{"formula": "alpha-quartz silicon dioxide", "case": "Li-C pair (Li(i)–C(Si)), most favourable atomic arrangement for each defect charge", "xc": "DFT-r2SCAN", "remark": "not checked against measurements", "lowest principal value of the elastic dipole (positive if it expands the crystal) (charge -1, Fermi level at the valence band top) [eV]": -4.7, "middle principal value of the elastic dipole (positive if it expands the crystal) (charge -1, Fermi level at the valence band top) [eV]": 7.3, "highest principal value of the elastic dipole (positive if it expands the crystal) (charge -1, Fermi level at the valence band top) [eV]": 12.3}
{"formula": "4H-SiC", "sg": "P63mc", "case": "S on C's site next to a vacancy of C, in its lowest form at each charge", "xc": "DD-r2SCAN", "remark": "not checked against measurements", "lowest principal value of the elastic dipole (positive if it expands the crystal) (charge 0) [eV]": -7.2, "middle principal value of the elastic dipole (positive if it expands the crystal) (charge 0) [eV]": 20.0, "highest principal value of the elastic dipole (positive if it expands the crystal) (charge 0) [eV]": 24.1}
{"formula": "orthorhombic HfO2 (hafnium dioxide)", "sg": "Pca2_1, No. 29", "case": "Y-Sr pair (YHf–SrHf), most favourable atomic arrangement for each defect charge", "xc": "DFT-r2SCAN", "remark": "not checked against measurements", "lowest principal value of the elastic dipole (positive if it expands the crystal) (charge -1, Fermi level at the valence band top) [eV]": 23.5, "middle principal value of the elastic dipole (positive if it expands the crystal) (charge -1, Fermi level at the valence band top) [eV]": 28.3, "highest principal value of the elastic dipole (positive if it expands the crystal) (charge -1, Fermi level at the valence band top) [eV]": 33.7}
{"formula": "corundum (aluminium oxide)", "case": "Cl-C pair (ClO–CO), most favourable atomic arrangement for each defect charge", "xc": "DFT-r2SCAN", "remark": "the supercell may bias an open shell's anisotropy; not checked against measurements", "lowest principal value of the elastic dipole (positive if it expands the crystal) (charge 0) [eV]": 20.3, "middle principal value of the elastic dipole (positive if it expands the crystal) (charge 0) [eV]": 28.9, "highest principal value of the elastic dipole (positive if it expands the crystal) (charge 0) [eV]": 35.5}
{"formula": "wurtzite AlN", "sg": "P63mc", "case": "Hf on Al's site next to Sc on Al's site, in its lowest form at each charge", "xc": "DFT-HSE06", "remark": "not checked against measurements", "lowest principal value of the elastic dipole (positive if it expands the crystal) (charge 0) [eV]": 19.0, "middle principal value of the elastic dipole (positive if it expands the crystal) (charge 0) [eV]": 22.4, "highest principal value of the elastic dipole (positive if it expands the crystal) (charge 0) [eV]": 25.2}